Crystal & Space group & System & Functional & Remark & Result \\
\hline
additional O atom in a-WN & - & in one cell, at the most stable site, with nearby atoms W 1.98, W 2.07, W 2.14 Å away, without zero-point energy & RPBE on rescaled r²SCAN geometries & not checked against measurements; the glass itself settled at a site, which makes this unsure; a learned potential made the glass & incorporation energy per atom at the most stable site (triplet O$_{2}$ gas reference) -2.07 eV \\
the reaction SiH2CH3* → CH3* + SiH2* on Ru(0001) & - & - & harmonic transition-state theory on optB88-vdW//rev-vdW-DF2 & the same calculation in rev-vdW-DF2 missed its lab check on barriers; a bond is so stretched that an adsorbate may be little more than its pieces; the barrier may be far too high, as the path may not begin at the reactant's lowest pose & log10 of the forward rate coefficient in s⁻¹ at 200 °C 0.9; log10 of the forward rate coefficient in s⁻¹ at 300 °C 2.8; log10 of the forward rate coefficient in s⁻¹ at 400 °C 4.2 \\
amorphous 4:2:3 indium-gallium-zinc oxide & - & O atom (bonded to 1 In and 2 Zn; to 1 In, 1 Ga and 2 Zn without the defect; 3.91 Å from the defect) at interstitial H (charge -1; as H on metal; nearest metals Zn at 1.7 Å, In at 2.0 Å, Zn at 2.4 Å, Ga at 3.2 Å and In at 3.2 Å) & LAK on r²SCAN geometries & such values missed their lab check; a learned potential made the glass; usually not the lowest form at this charge & ¹⁷O NMR quadrupolar coupling parameter C_Q 4.19 MHz \\
bare Au(111) surface & - & ordered monolayer of the thiol C12H10S (R-SH → RS* + ½ H2, R = biphenyl-4-yl), 3.43 molecules per nm², 1 per cell & optB88-vdW on rev-vdW-DF2 geometries & not checked against measurements; noisy by about 0.05 eV; without the herringbone reconstruction & Φ$_{bare}$ 5.49 eV \\
ZrO$_{2}$($\bar{1}$11) (monoclinic, fluorinated surface, 18.0 F/nm²) & - & reaction Zr* + F* + Sn(acac)2(g) → Zr(acac)* + SnF(acac)(g) at a top Zr atom (originally bonded to already come out onto the surface, 6.4 Å from its site, and has 6 F), in a rebuilt form of the surface, 1.33 nm² cell & HSE06-D3(BJ)//r²SCAN+rVV10 & not checked against measurements; includes a rearrangement of the surface; the surface has many rebuilt forms, and lower ones may exist; the surface is metastable, as it has a lower form & ΔE$_{uptake}$ of the ligand -1.25 eV \\
amorphous 4:1:1 indium-gallium-zinc oxide & - & Ga atom (bonded to 5 O at 1.83 to 2.13 Å), defect-free, quenched sample 2 & LAK on r²SCAN geometries & such values missed their lab check; a learned potential made the glass & nuclear quadrupole coupling constant C_Q of ⁷¹Ga -25.3 MHz \\
W & Im$\bar{3}$m, no. 229 & freestanding nanowire (growth direction [111], diameter 0.94 nm), 12 atoms per repeat, 300 K, current along the wire & PBEsol on rescaled r²SCAN geometries & not checked against measurements & ballistic Landauer conductance 10.6 G₀; area-specific ballistic conductance G$_{bal}$/A 1.19 ×10¹⁵ S/m²; ballistic G/A as a fraction of the bulk value 1.25; conductivity ratio σ/σ$_{bulk}$ assuming equal, constant relaxation times 0.692 \\
a shorted capacitor of polar (Pca21) Hf0.5Zr0.5O2 (001) between Zr(0001) electrodes & - & 8 cation planes thick, ordered alloy, hcp Zr strained to fit the film, abrupt single-domain model, polarization counted from cubic fluorite, at the interface that the polarization points away from & r²SCAN+rVV10 & not checked against measurements; the electrode is strained by up to 6.6%; an electrode reconstructed & surface density of contacts between the film's O and the electrode's Zr 25.2 per nm²; min. contact length (film O to electrode Zr) 2.14 Å; ⟨d⟩ of O(film)–Zr(electrode) contacts 2.30 Å; surface density of contacts between the film's Hf and the electrode's Zr 13.9 per nm²; min. contact length (film Hf to electrode Zr) 3.06 Å; ⟨d⟩ of Hf(film)–Zr(electrode) contacts 3.44 Å \\
β-Ga2O3 & C2/m & Hf on Ga's site next to interstitial H, charge 0, at a 6-fold site of Ga, Cs symmetry, local vibrational mode: the highest of 3 & r²SCAN & - & harmonic frequency 1538 cm^-1; vibrational wavenumber in the harmonic approximation using a cell with 80 sites and a single k point 1546 cm^-1; harmonic vibrational frequency of the deuterated defect (H → D) 1117 cm^-1 \\
aqueous cleavage of the Hf-O bond of Hf(OH)3-OAl(OH)2(H2O) (a cluster model of doped or mixed HfO2) by HF & - & 3 further explicit waters, etchant at 1 mol/L, a path on which the metal first binds the new group & r²SCAN-D4/SMD//B3LYP-D4 & this method missed its lab check; the change with temperature is unreliable; the metal has fewer neighbors than in many solids, so may react far more easily than its film; the metal may hold too few waters; ωB97M-V's barriers on metals are below measured ones; forms with a further bridge, which can be much lower, were left out & base-10 logarithm of the per-bond Eyring rate in s⁻¹ at 80 °C and an etchant concentration of 1 mol L⁻¹ 5.7 \\
Al/W co-doped tetragonal Hf$_{0.5}$Zr$_{0.5}$O$_{2}$ (P42/nmc) with 6.25% Al and 3.12% W on the cation sites & - & stress-free, one quasi-random Zr15Hf14Al2WO64 cell & r²SCAN & not checked against measurements; the tetragonal cell is distorted, and is tetragonal only on average; the cell is held, and may deform if free & direction-averaged optical permittivity 4.81 \\
gas-phase dissociative ionization e⁻ + SiH2(OiPr) → SiH(OiPr) + H⁺ + 2 e⁻ & - & - & ωB97M-V//ωB97X-D3(BJ) & not checked against measurements & 0 K thermochemical threshold energy 15.61 eV \\